compound & space group & case & method & remark & result \\
\hline
CaMnRhP₂ & #119 & +1% uniaxial deformation along [100], cell otherwise fixed & MACE-MPA-0 (machine-learned potential) & - & strain energy Es 1.028 meV/atom; uniaxial stress (tension positive) 2.083 GPa \\
aluminum monophosphide & #136 & under biaxial strain of -3% in the (100) plane & r2SCAN+D3(BJ)-ATM & - & strain energy Es 12.46 meV/atom; average in-plane normal stress (+ tensile, − compressive) -3.099 GPa \\
Ga₂TeSe & #187 & uniaxial strain ε = -1.2% along [112̄0] & r2SCAN+D3(BJ) & - & strain energy Es 1.049 meV/atom; uniaxial stress (tension positive) -1.035 GPa \\
wurtzite BAs & P63mc & -3% uniaxial strain along [0001] & DFT (r2SCAN) & - & strain energy Es 15.96 meV/atom; uniaxial stress (tension positive) -12.70 GPa \\
α-V2O5 & Pmmn & +1.5% biaxial strain in the (100) plane & DFT (LDA) & doubtful: it relaxed to a cell whose proportions differ from the given one's by over 8% & strain energy Es 2.792 meV/atom; average in-plane normal stress (+ tensile, − compressive) 2.418 GPa \\
scheelite-type hafnium(IV) silicate & #88 & under biaxial strain of -2.4% in the (110) plane & DFT (r2SCAN) & - & strain energy Es 16.68 meV/atom; average in-plane normal stress (+ tensile, − compressive) -11.65 GPa \\
SiGe & #166 & under biaxial strain of +1.5% in the (0001) plane, other dimensions fixed & WC & - & strain energy Es 5.987 meV/atom; average in-plane normal stress (+ tensile, − compressive) 2.924 GPa \\
CaMg₂Sb₂ & #164 & uniaxial strain ε = +1% along [112̄0] & PET-OMat-S (machine-learned potential) & - & strain energy Es 0.549 meV/atom; uniaxial stress (tension positive) 0.615 GPa \\
Ba₂CuAgCd₂S₅ & #8 & under biaxial strain of +2.25% in the (001) plane & DFT (r2SCAN) & - & strain energy Es 6.794 meV/atom; average in-plane normal stress (+ tensile, − compressive) 1.988 GPa \\
face-centered cubic platinum & - & uniaxial strain ε = +2% along [001] & GFN1-xTB (tight binding) & - & strain energy Es 0.688 meV/atom; uniaxial stress (tension positive) 0.718 GPa \\
pyrite-type SiN₂ & - & uniaxial strain ε = +2% along [111] & SevenNet-l3i5 (machine-learned potential) & - & strain energy Es 5.880 meV/atom; uniaxial stress (tension positive) 12.51 GPa \\
Cd₄HgS₄Te & #44 & under biaxial strain of -1% in the (001) plane & DFT (r2SCAN) & - & strain energy Es 0.749 meV/atom; average in-plane normal stress (+ tensile, − compressive) -0.444 GPa \\